Computed values

Task: estimate the DFT (r2SCAN) result for the point defect Oᵢ in B4 ZnO (net charge 0 e) (remark: such values missed their lab check).
Answer: initial-state shift in O 1s core-electron binding energy (ΔCEBE) from its perfect-crystal value, for a single atom 0.0 Å from the defect center 0.96 eV, initial-state shift in O 1s core-electron binding energy (ΔCEBE) from its perfect-crystal value, for a single atom 1.5 Å from the defect center 0.89 eV, mean initial-state O 1s binding energy shift of 2 atoms at 2.8 Å from the defect centre, relative to the pristine crystal -0.14 eV, mean initial-state O 1s binding energy shift of 2 atoms at 3.0 Å from the defect centre, relative to the pristine crystal -0.02 eV, initial-state shift in O 1s core-electron binding energy (ΔCEBE) from its perfect-crystal value, for a single atom 3.1 Å from the defect center 0.08 eV and mean initial-state O 1s binding energy shift of 2 atoms at 3.3 Å from the defect centre, relative to the pristine crystal 0.13 eV

Task: estimate the DFT (r2SCAN) result for the Mg_Al-V_O associate in α-Al₂O₃ [R-3c, no. 167] (net charge +1 e) (remark: such values missed their lab check).
Answer: initial-state shift in O 1s core-electron binding energy (ΔCEBE) from its perfect-crystal value, for a single atom 2.1 Å from the defect center 0.23 eV, initial-state shift in O 1s core-electron binding energy (ΔCEBE) from its perfect-crystal value, for a single atom 2.2 Å from the defect center 0.03 eV, initial-state O 1s BE shift vs. pristine bulk (one atom at 2.3 Å from the defect center, lower-valued of 2 distinct environments there) -0.25 eV, initial-state chemical shift of the oxygen 1s binding energy, referenced to the perfect lattice, for the atom with the higher value of 2 distinct kinds lying 2.3 Å from the centre of the defect -0.18 eV, initial-state shift in O 1s core-electron binding energy (ΔCEBE) from its perfect-crystal value, for a single atom 2.7 Å from the defect center 0.91 eV and initial-state O 1s core-level shift (CLS, binding-energy scale) from the perfect lattice for one atom in the shell 2.9 Å from the defect center, ranked 3rd of the shell's 3 site classes by decreasing value -0.20 eV

Q: What does DFT (r2SCAN) give for the Ga_Si-Ge_Si associate in quartz (SiO₂) [P3₂21, no. 154] (net charge -1 e) (remark: such values missed their lab check)?
A: The initial-state chemical shift of the oxygen 1s binding energy, referenced to the perfect lattice, for the atom with the higher value of 2 distinct kinds lying 3.0 Å from the centre of the defect is -0.74 eV, the initial-state Si 2p BE shift vs. pristine bulk (one atom at 3.5 Å from the defect center, lower-valued of 2 distinct environments there) is -1.25 eV, the initial-state chemical shift of the silicon 2p binding energy, referenced to the perfect lattice, for the atom with the higher value of 2 distinct kinds lying 3.5 Å from the centre of the defect is -0.74 eV, the initial-state shift in O 1s core-electron binding energy (ΔCEBE) from its perfect-crystal value, for a single atom 3.7 Å from the defect center is -0.87 eV, the initial-state shift in Si 2p core-electron binding energy (ΔCEBE) from its perfect-crystal value, for a single atom 3.8 Å from the defect center is -1.26 eV and the initial-state shift in Si 2p core-electron binding energy (ΔCEBE) from its perfect-crystal value, for a single atom 3.9 Å from the defect center is -0.67 eV.

Task: estimate the DFT (r2SCAN) result for the point defect Pt_Zr in m-ZrO₂ (net charge -2 e) (remark: such values missed their lab check).
Answer: initial-state shift in O 1s core-electron binding energy (ΔCEBE) from its perfect-crystal value, for a single atom 3.2 Å from the defect center -0.28 eV and initial-state shift in O 1s core-electron binding energy (ΔCEBE) from its perfect-crystal value, for a single atom 3.6 Å from the defect center -0.25 eV

Q: What does DFT (r2SCAN) give for Si on Hf's site next to a vacancy of O in HfZrO4 [Pc] (polar orthorhombic phase, Hf and Zr in alternate (001) planes, charge 0, on the O site with 2 Hf at 2.04 to 2.13 Å and 1 Zr at 2.17 Å) (remark: such values missed their lab check)?
A: The initial-state O 1s BE shift vs. pristine bulk (one atom at 3.2 Å from the defect center, lower-valued of 2 distinct environments there) is -0.75 eV, the initial-state chemical shift of the oxygen 1s binding energy, referenced to the perfect lattice, for the atom with the higher value of 2 distinct kinds lying 3.2 Å from the centre of the defect is -0.48 eV, the initial-state O 1s BE shift vs. pristine bulk (one atom at 3.5 Å from the defect center, lower-valued of 2 distinct environments there) is -0.04 eV, the initial-state chemical shift of the oxygen 1s binding energy, referenced to the perfect lattice, for the atom with the higher value of 2 distinct kinds lying 3.5 Å from the centre of the defect is 0.35 eV, the initial-state O 1s BE shift vs. pristine bulk (one atom at 3.6 Å from the defect center, lower-valued of 2 distinct environments there) is 0.01 eV and the initial-state chemical shift of the oxygen 1s binding energy, referenced to the perfect lattice, for the atom with the higher value of 2 distinct kinds lying 3.6 Å from the centre of the defect is 0.09 eV.

Q: What does DFT (r2SCAN) give for the point defect Rh_In in bixbyite In₂O₃ [Ia-3, no. 206] (net charge 0, on the indium lattice site with 6 In–O bonds of 2.18 Å) (remark: such values missed their lab check)?
A: The mean initial-state O 1s binding energy shift of 6 atoms at 2.1 Å from the defect centre, relative to the pristine crystal is 0.18 eV.

Task: estimate the DFT (r2SCAN) result for the S_O-V_O associate in monoclinic Ga₂O₃ (O site (3 × Ga, 1.84–1.94 Å), q = 0) (remark: such values missed their lab check).
Answer: initial-state chemical shift of the oxygen 1s binding energy, referenced to the perfect lattice, for the atom with the higher value of 2 distinct kinds lying 3.8 Å from the centre of the defect -0.05 eV, initial-state O 1s BE shift vs. pristine bulk (one atom at 3.9 Å from the defect center, lower-valued of 2 distinct environments there) 0.21 eV, initial-state chemical shift of the oxygen 1s binding energy, referenced to the perfect lattice, for the atom with the higher value of 2 distinct kinds lying 3.9 Å from the centre of the defect 0.28 eV, initial-state O 1s BE shift vs. pristine bulk (one atom at 4.4 Å from the defect center, lower-valued of 2 distinct environments there) -0.15 eV and initial-state chemical shift of the oxygen 1s binding energy, referenced to the perfect lattice, for the atom with the higher value of 2 distinct kinds lying 4.4 Å from the centre of the defect 0.22 eV

Q: What does DFT (r2SCAN) give for the Zr_Hf-Oᵢ associate in monoclinic HfO₂ (net charge +2 e) (remark: such values missed their lab check)?
A: The initial-state shift in O 1s core-electron binding energy (ΔCEBE) from its perfect-crystal value, for a single atom 3.8 Å from the defect center is 0.49 eV, the initial-state shift in O 1s core-electron binding energy (ΔCEBE) from its perfect-crystal value, for a single atom 4.0 Å from the defect center is 0.60 eV and the initial-state shift in O 1s core-electron binding energy (ΔCEBE) from its perfect-crystal value, for a single atom 4.6 Å from the defect center is 0.65 eV.

Task: estimate the DFT (r2SCAN) result for In on Sn's site in α-SnO [P4/nmm] (charge -1) (remark: such values missed their lab check).
Answer: mean initial-state O 1s binding energy shift of 4 atoms at 2.4 Å from the defect centre, relative to the pristine crystal -0.40 eV

Q: What does DFT (r2SCAN) give for the F_O-Ga_Sn associate in rutile SnO₂ [P4₂/mnm, no. 136] (net charge 0 e) (remark: such values missed their lab check)?
A: The initial-state shift in O 1s core-electron binding energy (ΔCEBE) from its perfect-crystal value, for a single atom 2.0 Å from the defect center is -0.01 eV, the mean initial-state O 1s binding energy shift of 2 atoms at 2.2 Å from the defect centre, relative to the pristine crystal is -0.27 eV, the initial-state shift in O 1s core-electron binding energy (ΔCEBE) from its perfect-crystal value, for a single atom 2.4 Å from the defect center is -0.36 eV, the initial-state O 1s BE shift vs. pristine bulk (one atom at 3.1 Å from the defect center, lower-valued of 2 distinct environments there) is -0.27 eV, the initial-state ΔEB(O 1s) w.r.t. perfect crystal (avg. of 2 atoms at r = 3.1 Å from defect center, higher-valued of 2 site types at this r) is 0.10 eV and the mean initial-state O 1s binding energy shift of 2 atoms at 3.2 Å from the defect centre, relative to the pristine crystal is 0.15 eV.

Task: estimate the DFT (r2SCAN) result for the point defect C_O in MgO [Fm-3m, no. 225] (net charge -2 e) (remark: such values missed their lab check).
Answer: mean initial-state O 1s binding energy shift of 9 atoms at 3.1 Å from the defect centre, relative to the pristine crystal -1.07 eV

Q: What does DFT (r2SCAN) give for the point defect Cl_O in cubic Y₂O₃ (net charge +1 e) (remark: such values missed their lab check)?
A: The initial-state shift in O 1s core-electron binding energy (ΔCEBE) from its perfect-crystal value, for a single atom 4.9 Å from the defect center is 0.42 eV.

Task: estimate the DFT (r2SCAN) result for the F_O-Fᵢ associate in InGaZnO₄ [P2/m, no. 10] (Ga and Zn in ordered rows, defect charge 0, O site: O–Ga 1.89–1.90 Å (×2), O–Zn 1.99–2.34 Å (×2)) (remark: such values missed their lab check).
Answer: initial-state O 1s BE shift vs. pristine bulk (one atom at 3.3 Å from the defect center, lower-valued of 2 distinct environments there) -0.35 eV, initial-state chemical shift of the oxygen 1s binding energy, referenced to the perfect lattice, for the atom with the higher value of 2 distinct kinds lying 3.3 Å from the centre of the defect 0.08 eV, initial-state shift in O 1s core-electron binding energy (ΔCEBE) from its perfect-crystal value, for a single atom 3.8 Å from the defect center 0.12 eV, initial-state shift in O 1s core-electron binding energy (ΔCEBE) from its perfect-crystal value, for a single atom 4.0 Å from the defect center 0.24 eV, initial-state shift in O 1s core-electron binding energy (ΔCEBE) from its perfect-crystal value, for a single atom 5.0 Å from the defect center -0.33 eV and initial-state shift in O 1s core-electron binding energy (ΔCEBE) from its perfect-crystal value, for a single atom 5.4 Å from the defect center -0.37 eV

Task: estimate the DFT (r2SCAN) result for the point defect Mg_Ti in anatase TiO₂ (net charge -2 e) (remark: such values missed their lab check).
Answer: mean initial-state O 1s binding energy shift of 4 atoms at 2.0 Å from the defect centre, relative to the pristine crystal -0.50 eV, mean initial-state O 1s binding energy shift of 2 atoms at 2.1 Å from the defect centre, relative to the pristine crystal -0.53 eV and initial-state shift in O 1s core-electron binding energy (ΔCEBE) from its perfect-crystal value, for a single atom 3.9 Å from the defect center -0.13 eV